## clean RuAl(110) surface, surface Ru atom (bonded to 6 Al and 4 Ru, and to O and Mo of the adsorbate; level with the adsorbate-free surface's top heavy atom) beside intact adsorbed MoO2Cl2, coverage = 1.00/nm2
RPBE ΔSCF on r2SCAN+rVV10 geometries results
remark: its lab check passed, but had no case like this; partly dissociated, with a bond stretched by over 18%; at best metastable, as a reacted form is lower
core-level Ru 3d5/2 binding-energy shift (relative to the substrate's own line): 0.52 eV

## Al_Mo substitutional defect at the coincidence-site interface of tetragonal-phase MoSi₂(110) and Ti-terminated TiN(111), one impurity atom per 0.71 nm², near-coincidence match of 4:9 surface cells, in-plane rotation 0.1°, misfit accommodated by straining TiN 0.9% and 0.6%
RPBE results
remark: the same calculation in r2SCAN missed its lab check; an idealized interface, with no sites tried inside the TiN; the conductor would break within itself first
Rice-Wang change in the work of separation per solute atom (negative if embrittling) (solute on the TiN fracture surface): 0.04 eV

## 0.25 ML O(hcp)/Ru(0001)-(2×2), C atom (bonded to 3 H and Si; C-Si 1.89 Å; one of 2 alike) of intact adsorbed SiMe3(NHSiMe3), coverage = 0.99/nm2
r2SCAN on r2SCAN+rVV10 geometries results
Bader charge of C (ground state): -0.72 e
Bader charge of C (with the core hole, counting its charge): -1.45 e
adsorbate's gain of Bader electrons with the core hole (which overstates the charge transfer): 0.36

## the reaction Ta(NH3)I* → Ta(NH2)I* + H* on N-terminated ε-TaN(10-11)
harmonic transition-state theory on r2SCAN+rVV10//rev-vdW-DF2 results
remark: the same calculation in rev-vdW-DF2 missed its lab check on barriers; the barrier may be too low, as DFT didn't follow the whole path
log10 of the forward rate constant in s⁻¹ (200 °C): 7.5
log10 of the forward rate constant in s⁻¹ (300 °C): 8.4
log10 of the forward rate constant in s⁻¹ (400 °C): 9.0
log10 of the backward rate constant in s⁻¹ (300 °C, per site at unit coverages): -5.0

## vacuum-separated ZrO₂ (010) slab containing 6 cation layers and constructed from the monoclinic structure (space group P21/c), 2 HF adsorbed on each surface per 27 Å² cell
r2SCAN+rVV10 results
remark: not checked against measurements
change from the bulk in the spacing between cation layers 1 and 2 (counted from the surface, mean of both faces): 0.1 %
change from the bulk in the spacing between cation layers 2 and 3 (counted from the surface, mean of both faces): 0.1 %
change from the bulk in the spacing between cation layers 3 and 4 (counted from the surface, mean of both faces): 0.0 %

## the aqueous equilibrium [Ga(H2O)6]³⁺ + CH4N2S ⇌ [Ga(CH4N2S)(H2O)5]³⁺ + H2O, ligand, in any protonation state: thiourea
ωB97M-V/SMD//B3LYP-D4 with no outer waters results
remark: this method missed its lab check; the method's mean absolute error on like measurements is 8.1 log units
log10 of the binding constant at 25 °C: -1.0
standard Gibbs energy of reaction at 25 °C: 5.7 kJ/mol

## water-induced Si–Si bond scission in the Si(OH)₃-SiH₃ cluster model of silicon in aqueous solution, 1 further explicit water, in pure water, associative path
LC-ωPBE-D3(BJ)/SMD//B3LYP-D4 results
remark: this method missed its lab check; the change with temperature is unreliable
log10 of the Eyring rate per bond in s⁻¹ (80 °C, in pure water): -7.4
log10 of the Eyring rate per bond in s⁻¹ (160 °C, in pure water): -4.8

## wet-chemical oxidation of the Si-H bond in SiH₃-H with aqueous PAA (peracetic acid), oxidation in a single elementary step, 1 molar etchant, 3 more waters included explicitly
ωB97M-V/C-PCM//B3LYP-D4 results
remark: this method missed its lab check
Gibbs energy of the reactant complex relative to the separated reactants (25 °C): 28.1 kJ/mol
Gibbs energy of the transition state relative to the separated reactants (Si-O forms, H-O forms, Si-H breaks, O-O breaks and H transfer, 25 °C): 146.5 kJ/mol
Gibbs energy of the product complex relative to the separated reactants (25 °C): -396.0 kJ/mol

## SiC (space group P6₃mc, #186), N occupying the Si lattice site at a (4,4)-type quadruple Shockley fault lying in the (0001) plane, 4H polytype, Zhdanov notation read towards the Si face, charge state +1
r2SCAN (VASP) results
Bader charge of N (on the site nearest the fault plane): -0.6 e
shortest N-C distance (on the site nearest the fault plane): 1.682 Å
displacement of N off its site (on the site nearest the fault plane): 0.01 Å
Bader charge of N (far from the fault): -0.6 e
shortest N-C distance (far from the fault): 1.679 Å
displacement of N off its site (far from the fault): 0.00 Å

## tetragonal Mo5Si3 (space group I4/mcm)
LAK results
remark: not checked against measurements
Fermi surface area summed over both spins: 18.8 Å⁻²
mean Fermi velocity: 3.99 ×10⁵ m/s
density of states at the Fermi level: 0.453 states/(eV atom)

## decomposition of adsorbed CH₃NCH to adsorbed CH₃N and adsorbed CH on the W(110) surface
rev-vdW-DF2 results
remark: this method missed its lab check
activation barrier from the adsorbed reactant: 0.59 eV

## amorphous InGaZnO4 (cooled at 3 K/ps), Ga atom (bonded to 5 O; 3.50 Å from the defect) at an O vacancy (charge 0; the missing O was bonded to 1 In, 1 Ga and 2 Zn; nearest metals In at 1.5 Å, Ga at 1.8 Å, Zn at 2.2 Å, Zn at 2.7 Å and Ga at 3.5 Å)
LAK on r2SCAN geometries results
remark: such values missed their lab check; a learned potential made the glass; includes a lasting rearrangement of the glass
quadrupole coupling C_Q of ⁷¹Ga: -11.0 MHz

## gas-phase reaction TaCl₂(OH)⁻ → TaCl₂ + OH⁻
ωB97M-V//ωB97X-D3(BJ) results
remark: not checked against measurements; a ground state's spin is unsure
dissociation energy at 0 K: 4.74 eV

## InP (F-43m) at 6.25% Te occupancy of the P site (1.2×10²¹ Te atoms per cm³), neutral dopants in a periodic supercell, lattice constants fixed at the undoped r2SCAN+rVV10 values, without SOC
LAK on r2SCAN geometries results
remark: the same calculation in HSE06 missed its lab check; the sampled k-points may miss some valleys
Fermi level above the valence band edge: 2.495 eV
rise of the absorption edge: 0.995 eV
optical effective mass of the electrons: 0.323 m_e
unscreened plasma energy: 2.29 eV

## coincidence interface of Ir(111) with bcc Ta(110), surface cell ratio 6:5, misorientation 19.5°, Ta strain ε1 = 0.8%, ε2 = -1.3%
r2SCAN results
remark: not checked against measurements; an idealized interface
work of cleaving inside the Ir, leaving its interfacial layer attached: 3.67 J/m²

## surface reaction AlF(ads) + H(ads) → Al(ads) + HF(ads) on Mo(111)
harmonic transition-state theory on optB88-vdW//rev-vdW-DF2 results
remark: the same calculation in rev-vdW-DF2 missed its lab check on barriers
log10 of the forward rate constant in s⁻¹ (200 °C, per site at unit coverages): -9.4
log10 of the forward rate constant in s⁻¹ (300 °C, per site at unit coverages): -5.4
log10 of the forward rate constant in s⁻¹ (400 °C, per site at unit coverages): -2.6
log10 of the backward rate constant in s⁻¹ (300 °C, per site at unit coverages): 10.0

## t-phase HfO₂ (space group P42/nmc) with 9.38 cation% Ce, fully relaxed, single Hf₂₉Ce₃O₆₄ SQS
r2SCAN+rVV10 results
mean Bader charge of Ce: 2.42 e
mean Bader charge of Hf: 2.74 e
mean Bader charge of O: -1.35 e

## Zr₂CuGe₄ (space group Cmcm, #63), r2SCAN-relaxed structure, c < a < b
PBEsol results
ballistic conductance per area (across the (111) plane): 0.342 ×10¹⁵ S/m²

## reaction NbCp(CO)4(g) + 2 SiHCl3(g) + 17/6 H2(g) → NbSi2(s) + 5/3 CH3CCH(g) + 4 CO(g) + 6 HCl(g)
r2SCAN+rVV10//rev-vdW-DF2 results
remark: this method missed its lab check, putting depositions too far uphill
electronic reaction energy: 9.42 eV
reaction free energy with each gas at 1 bar (200 °C): 4.94 eV
reaction free energy with each gas at 1 bar (300 °C): 4.06 eV
reaction free energy with each gas at 1 bar (400 °C): 3.18 eV

## La/W co-doped tetragonal HfO₂ (P42/nmc) with 12.5% La and 6.25% W on the cation sites, fully relaxed, single Hf₂₆La₄W₂O₆₄ SQS
HSE06 on r2SCAN+rVV10 geometries results
remark: not checked against measurements; the tetragonal cell is distorted, and is tetragonal only on average
highest filled level relative to the polar Pca21 phase's (aligned at the anions): -0.04 eV
lowest empty level relative to the polar Pca21 phase's (aligned at the anions): 0.58 eV

## amorphous Ga-Zn oxide (Ga:Zn = 1:1), Zn atom (bonded to 4 O; 2.90 Å from the defect) at an O vacancy holding one H (charge -1; as H on metal; the missing O was bonded to 2 Ga and 2 Zn; nearest metals Ga at 1.5 Å, Ga at 1.6 Å, Zn at 1.9 Å, Zn at 2.4 Å and Zn at 2.9 Å)
HSE06 on r2SCAN geometries results
remark: such values missed their lab check; a learned potential made the glass; metals trap two of the electrons, and in HSE06 such forms are almost never as stable as charge +1
quadrupole coupling C_Q of ⁶⁷Zn: 23.2 MHz

## bcc Ta, Cu on a lattice site (CuTa)
r2SCAN results
remark: the same calculation in PBEsol missed its lab check
isotropic principal value of the elastic dipole (positive if it expands the crystal): -7.1 eV

## pair of neutral He and Ba atoms in vacuum, zero of energy at infinitely separated atoms, lowest electronic state obtained
scalar-relativistic PBE0 results
remark: not checked against measurements
interaction energy (2.4 Å apart): 0.459 eV
interaction energy (2.6 Å apart): 0.329 eV
interaction energy (2.8 Å apart): 0.248 eV
interaction energy (3 Å apart): 0.187 eV
interaction energy (3.25 Å apart): 0.129 eV
interaction energy (3.5 Å apart): 0.085 eV

## aqueous half-reaction [VOCl(OH)(H2O)2] + H2O + H⁺ + e⁻ ⇌ [VCl(OH)2(H2O)3]
r2SCAN-D4/SMD//B3LYP-D4 with no outer waters results
remark: the same calculation in ωB97M-V/SMD missed its lab check; the method's mean absolute error on like measurements is 0.26 V
standard reduction potential vs SHE: -0.05 V